compound, symmetry, system, theory, elastic strain energy [meV/atom], mean biaxial stress (tension positive) [GPa]
B2 KH, -, "(001) biaxial strain, ε_∥ = +2.4%, ε_⊥ = 0", r²SCAN+D4, 3.632, 1.234
HfZrIn, P4/nmm, -3.6% (110) biaxial strain, PET-OMat-S (machine-learned potential), 44.28, -9.073
anatase (TiO2), -, "(001) biaxial strain, ε_∥ = +1.6%, ε_⊥ = 0", DFT-PBEsol, 8.233, 7.421
Zr2P2O, C2/m, -2% (100) biaxial strain, PET-MAD-S 1.6 (machine-learned potential), 10.82, -4.678